Simulation summary

Within PBEsol, hexagonal MoLu₃Sm₃Te₂ (space group P6̄2m, no. 189) is found to have an energy to lift an f electron into the empty bands, in the Hubbard-I limit of 5.5 eV.
tetragonal ZrSmSb (space group I4/mmm, no. 139) was studied in PBEsol, where its energy to lift an f electron into the empty bands, in the Hubbard-I limit equals 5.4 eV.
Within PBEsol, monoclinic PdEuKO₃ (space group C2/m, no. 12) is found to have an energy to lift an f electron into the empty bands, in the Hubbard-I limit of 7.5 eV.
Within PBEsol, Sm3PbC (space group Pm-3m) is found to have an energy to lift an f electron into the empty bands, in the Hubbard-I limit of 5.3 eV.
Within PBEsol, hexagonal PtCe₂Si₃ (space group P6/mmm, no. 191) is found to have an energy to lift an f electron into the empty bands, in the Hubbard-I limit of 1.7 eV.
Within PBEsol, tetragonal EuLiOTe (space group P4/nmm, no. 129) is found to have an energy to lift an f electron into the empty bands, in the Hubbard-I limit of 8.2 eV.
tetragonal Pb₂TlSm (space group P4/mmm, no. 123) was studied in PBEsol, where its energy to lift an f electron into the empty bands, in the Hubbard-I limit equals 6.1 eV.
rhombohedral InMg₃Sm₂ (space group R3̄m, no. 166) was studied in PBEsol, where its energy to lift an f electron into the empty bands, in the Hubbard-I limit equals 5.4 eV.
Within PBEsol, tetragonal EuAsO₄ (europium(III) arsenate) (space group I4₁/a, no. 88) is found to have an energy to lift an f electron into the empty bands, in the Hubbard-I limit of 8.4 eV.
hexagonal Co₆YbGe₆ (space group P6/mmm, no. 191) was studied in PBEsol, where its energy to lift an f electron into the empty bands, in the Hubbard-I limit equals 5.5 eV.
Within PBEsol, trigonal SnEu₃I₈ (space group P3̄m1, no. 164) is found to have an energy to lift an f electron into the empty bands, in the Hubbard-I limit of 2.6 eV.
Within PBEsol, hexagonal ytterbium(III) oxide is found to have an energy to lift an f electron into the empty bands, in the Hubbard-I limit of 7.2 eV.
Rb2Eu2OTe2 (space group I4/mmm) was studied in PBEsol, where its energy to lift an f electron into the empty bands, in the Hubbard-I limit equals 1.5 eV.
Within PBEsol, monoclinic Eu₂Si₂O₇ (europium disilicate) (space group C2/m, no. 12) is found to have an energy to lift an f electron into the empty bands, in the Hubbard-I limit of 8.4 eV.
Within PBEsol, monoclinic HfEu₂BaO₆ (space group C2/m, no. 12) is found to have an energy to lift an f electron into the empty bands, in the Hubbard-I limit of 7.5 eV.
Within PBEsol, monoclinic TiEuO₃Cl (space group C2/m, no. 12) is found to have an energy to lift an f electron into the empty bands, in the Hubbard-I limit of 8.5 eV.
orthorhombic Ni₃U₂Si₆ (space group Cmmm, no. 65) was studied in PBEsol, where its energy to lift an f electron into the empty bands, in the Hubbard-I limit equals 3.5 eV.
Within PBEsol, orthorhombic Cm₂Mn₂Ga (space group Immm, no. 71) is found to have an energy to lift an f electron into the empty bands, in the Hubbard-I limit of 3.0 eV.